Simulation summary

[r2SCAN] orthorhombic MgNiSn2 (#65), 119Sn Mössbauer spectroscopy: isomer shift against CaSnO3 or SnO2 (Sn) = 1.97 mm/s, quadrupole splitting (Sn) = 1.01 mm/s, field gradient Vzz (Sn) = -12.1 ×10²¹ V/m², field gradient's asymmetry (Sn) = 0.13
[r2SCAN] rhombohedral Ag2Zn(CO3)2 (#148): field gradient Vzz (Ag) = 0.84 ×10²¹ V/m², field gradient's asymmetry (Ag) = 0.00, field gradient Vzz (Zn) = 0.47 ×10²¹ V/m², field gradient's asymmetry (Zn) = 0.00, quadrupole coupling size (Zn) = 1.38 MHz, highest NQR line (Zn) = 0.413 MHz